Computed values

According to HSE06 ΔSCF on r2SCAN+rVV10 geometries, a surface Si atom (bonded to F and 2 Si, and to C of the adsorbate; 1.4 Å below the adsorbate-free surface's top heavy atom) beside reacted pyridine (inserted into a surface Si-Si bond) on Si(100)-(2×1), with one F on each dimer atom (coverage 0.85 per nm²) (remark: other products may be lower) has a Si 2p3/2 BE (vs. E_vac of the adsorbate-free surface, one-point calibration to experiment) of 106.77 eV and a silicon 2p3/2 core-electron binding energy shift (ΔCEBE) from the same level in the substrate of 1.05 eV.
At the RPBE ΔSCF on r2SCAN+rVV10 geometries level, a Si atom (bonded to 3 C and Cl) of intact adsorbed SiMe3Cl on clean (010) face of orthorhombic NiSi (Pnma, shortest axis b) (coverage = 0.89/nm2) (remark: its lab check passed, but had no case like this; the thin slab distorts; the surface is metastable, as it has a lower form; at best metastable, as a reacted form is lower; the hole is probably overscreened in this small cell) shows a Si 2p3/2 core-level binding energy relative to EF (calibrated against one experimental peak) of 101.51 eV and a silicon 2p3/2 core-electron binding energy shift (ΔCEBE) from the same level in the substrate of 1.83 eV.
According to r2SCAN ΔSCF on r2SCAN+rVV10 geometries, a surface Si atom (bonded to O and 2 C, and to F of the adsorbate; 1.3 Å below the adsorbate-free surface's top heavy atom) beside reacted NF3 (split into CH3F2N (with CH3 from the slab, with no bond to the surface) and F (on Si)) on (101)-oriented α-cristobalite SiO2 with surface concentrations of 2.4 × 10¹⁴ OSi(CH3)3/cm² and 2.4 × 10¹⁴ OH/cm² (coverage = 0.61/nm2) (remark: its lab check passed, but had no case like this; one of several forms of this termination; other products may be lower) has a Si 2p3/2 BE (vs. E_vac of the adsorbate-free surface, one-point calibration to experiment) of 106.76 eV, a silicon 2p3/2 core-electron binding energy shift (ΔCEBE) from the same level in the substrate of -1.08 eV, an initial-state contribution to the Si 2p3/2 core-level shift relative to the substrate peak of -1.11 eV and a Si 2p3/2 final-state shift vs. the substrate line of 0.03 eV.
At the HSE06 ΔSCF on r2SCAN+rVV10 geometries level, a surface Si atom (bonded to 3 N, and to C of the adsorbate; 0.2 Å below the adsorbate-free surface's top heavy atom; one of 2 alike) beside reacted AlMe2Cl (split into Al (on N), 2 × CH3 (on Si) and Cl (on Si)) on clean (0001) surface of β-Si3N4 (coverage = 0.67/nm2) (remark: its lab check passed, but had no case like this; the surface is metastable, as it has a lower form; other products may be lower) shows a Si 2p3/2 BE (vs. E_vac of the adsorbate-free surface, one-point calibration to experiment) of 106.97 eV and a silicon 2p3/2 core-electron binding energy shift (ΔCEBE) from the same level in the substrate of 0.16 eV.
According to RPBE ΔSCF on r2SCAN+rVV10 geometries, a Si atom (bonded to 2 H and 2 N, and to Co of the surface) of intact adsorbed SiH2(NMe2)2 on Si-terminated bare CoSi2(111) surface (outermost trilayer Si-Co-Si) (coverage = 0.91/nm2) (remark: its lab check passed, but had no case like this; partly dissociated, with a bond stretched by over 18%) has a Si 2p3/2 core-level binding energy relative to EF (calibrated against one experimental peak) of 99.96 eV and a silicon 2p3/2 core-electron binding energy shift (ΔCEBE) from the same level in the substrate of 0.46 eV.
At the RPBE ΔSCF on r2SCAN+rVV10 geometries level, a surface Si atom (bonded to Si and 4 Ti, and to C of the adsorbate; level with the adsorbate-free surface's top heavy atom) beside reacted hexafluorobutadiene (split into C4F3 (on Si and Ti) and 3 × F (on Ti)) on bare C54-TiSi2(001) (coverage 0.64 per nm²) (remark: its lab check passed, but had no case like this; the thin slab distorts; the surface is metastable, as it has a lower form; other products may be lower) shows a Si 2p3/2 core-level binding energy relative to EF (calibrated against one experimental peak) of 99.47 eV and a silicon 2p3/2 core-electron binding energy shift (ΔCEBE) from the same level in the substrate of 0.39 eV.